DFT results

Calculations on orthorhombic K1 Rb1 Se2 Zn1 [Ima2, orthorhombic] with r²SCAN0+SOC yield a ΔH_mix relative to K2ZnSe2 (Ibam) and Rb2ZnSe2 (Ibam) of 4.177 meV per atom.